Computed values

ωB97M-V//PBE0-D3(BJ) gives the gas-phase reaction Cu(nacnac)(NMe3) → Cu(nacnac) + NMe3 (nacnac: N,N'-dimethyl-2,4-pentanediiminato) (remark: this method missed its lab check) a bond-breaking enthalpy at 298 K of 78.8 kJ/mol, a reaction Gibbs energy, Δ_rG, at T = 298 K and p = 1 bar of 32 kJ/mol, a reaction Gibbs energy, Δ_rG, at T = 500 K and p = 1 bar of -3 kJ/mol and a reaction Gibbs energy, Δ_rG, at T = 700 K and p = 1 bar of -37 kJ/mol.
HISS gives a Si dangling bond back-bonded to three Si atoms near the interface of a Si(001)/SiO₂/HfO₂ stack (0.4 Å into the Si from interface 1, the upper (001) face of Si against SiO2, total charge +1, reaction: Si-H + H on an anion → bare Si + H2) (remark: one path at one site in one model; the same calculation in HSE06 missed its lab check) an energy at the top of the reaction barrier, taking an isolated uncharged dangling bond plus free H₂ plus a hole at the silicon valence-band top as zero of 0.72 eV.